First-principles data

Task: estimate the r2SCAN meta-GGA result for CsRbPdC2 (P3m1).
Answer: incompressibility 33 GPa

Q: What does SevenNet-0+D3(BJ) (machine-learned potential) give for BeCdSiO4 (I-4)?
A: The incompressibility is 105 GPa.

Q: What does PET-OMat-S (machine-learned potential) give for BaAu2BiSb (P21/m)?
A: The incompressibility is 54 GPa.

Q: What does PET-OMat-S (machine-learned potential) give for CoNi2Hg (P4/mmm)?
A: The incompressibility is 144 GPa.